C8H10INO (P-1); GW (G0W0 from r²SCAN); calculated band gap: 4.82 eV
WCo3Si5 (I-4m2); DFT (PBEsol); elastic constant C33: 299.9 GPa; elastic constant C44: 96.37 GPa; Poisson's ratio (Hill average): 0.310; longitudinal speed of sound in a polycrystal: 6.782 km/s; transverse speed of sound in a polycrystal: 3.558 km/s; elastic Debye temperature: 502.7 K
Y3AlTe6 (R-3), at 1 GPa; GW (G0W0 from HSE06); calculated smallest direct gap: 2.022 eV
N (P63/mmc), at 1.5 GPa; r²SCAN+rVV10; onset of strong absorption (10 per μm): 8.072 eV; reflectance at 589 nm: 3.382 %; refractive index at 589 nm: 1.451; extinction coefficient at 589 nm: 0.000; refractive index at 193 nm: 1.599; extinction coefficient at 193 nm: 0.000 [measured: N2 (solid) at ambient pressure: refractive index 1.22 (at 488 nm, 60 K)]
CS2 (P63/mmc), at 1.5 GPa; PBEsol+D3(BJ); density of states within about 0.2 eV of the Fermi level: 0.611 states/eV per atom
TiV3Pb2Ge2 (P3m1); DFT (PBEsol); formation energy: 0.09 eV per atom
MnBPb (P21/m); optPBE-vdW (remark: doubtful: it includes the strain energy of another functional's geometry); formation energy: 0.32 eV per atom
WMoAs2Br2 (P3m1), +2% biaxial strain in the (0001) plane, other dimensions held; evGW0@PBEsol; calculated smallest direct gap: 1.287 eV
Mo3PtB4 (Pmmm); r2SCAN meta-GGA; formation energy: -0.36 eV per atom
MnCu4S5 (I-4), +2% biaxial strain in the (001) plane, other dimensions held; DFT (PBEsol) (remark: doubtful: the smearing may have much effect on the result); net magnetic moment: 0.11 μB per atom
Sc3As2Se (P-3m1), +1.5% uniaxial strain along [11-20], other dimensions held; DFT (PBEsol); calculated band gap: 0.00 eV
ScB3N4 (P-43m); r2SCAN meta-GGA; bulk modulus: 272 GPa
C16H12N8Se2 (P-1), at 4.5 GPa; HSE06+D3; volume: 8.9 Å³ per atom
BaNiBiO6 (P312), on the lattice of BaPtBiO6; r2SCAN meta-GGA; density of states within about 0.2 eV of the Fermi level: 0.860 states/eV per atom; spin polarisation near the Fermi level: -98.42 %; largest spin moment on one atom: 0.133 μB
ZnAc2O4 (I4/mmm); DFT (PBEsol); shear modulus (Hill average): 66.32 GPa; Young's modulus (Hill average): 173.0 GPa; elastic constant C11: 243.5 GPa; elastic constant C12: 91.15 GPa; elastic constant C13: 103.6 GPa
Au4Ag5 (I4/mmm); SevenNet-0 (machine-learned potential); shear modulus (Hill average): 12.77 GPa; Young's modulus (Hill average): 36.84 GPa; elastic constant C11: 125.3 GPa; elastic constant C12: 96.20 GPa; elastic constant C13: 100.9 GPa; elastic constant C33: 124.0 GPa
SrTaAsO6 (P312); HSE06 hybrid DFT; volume: 13.6 Å³ per atom
Na3TaSe4 (I-42m); HSE06 hybrid DFT (remark: doubtful: two programs disagree under PBEsol); hole mass (harmonic mean over directions): 2.619 m_e
AuCuBi2O2Se2 (P-4m2); HSE06 hybrid DFT; density: 9.941 g/cm³; mean distance to the nearest neighbour: 2.499 Å; lattice constant a: 3.934 Å; lattice constant c: 9.371 Å; mean distance from the Au site to its 8 nearest neighbours: 2.727 Å
PbMgZn2Te4 (P3m1); PET-MAD-S 1.6 (machine-learned potential); lowest optical phonon at the zone centre (negative if imaginary): 10.38 cm⁻¹
MnSe (P63/mmc), on the lattice of MnTe; DFT-LDA; net magnetic moment: 0.00 μB per atom
wurtzite-stannite MgCu2SiSe4, -1% uniaxial strain along [010]; r2SCAN meta-GGA; hole mass (harmonic mean over directions): 0.527 m_e; energy relative to the unstrained cell: 0.483 meV/atom; uniaxial stress, positive in tension: -0.672 GPa
ScSeCl (Pmmn); r²SCAN+D3(BJ); onset of strong absorption (10 per μm): 2.722 eV; reflectance at 589 nm: 23.93 %; refractive index at 589 nm: 2.914; extinction coefficient at 589 nm: 0.040; refractive index at 193 nm: 1.525; extinction coefficient at 193 nm: 1.314
Rh2I5Br (Cm); rev-vdW-DF2; bulk modulus: 20 GPa